Simulation summary

amorphous InGaZnO4 (a-InGaZnO4), In atom (neighbours O at 2.07, 2.16, 2.18, 2.20 and 2.52 Å; H at 1.86 Å; nearest metal Ga at 3.01 Å; 1.86 Å from the defect) at an O vacancy holding one H (charge -1; as H on metal; the missing O was bonded to 3 In; nearest metals In at 1.9 Å, In at 2.0 Å, In at 2.2 Å, Zn at 3.0 Å and In at 3.1 Å); HSE06 ΔSCF on r2SCAN geometries (remark: not checked against measurements; a learned potential made the glass; it may ionize in a larger cell; metals trap two of the electrons, and in HSE06 such forms are almost never as stable as charge +1; without the cell's charged background, about 0.2 eV higher per unit of positive charge); In 3d core-level binding energy shift relative to the In average in the defect-free film: -0.09 eV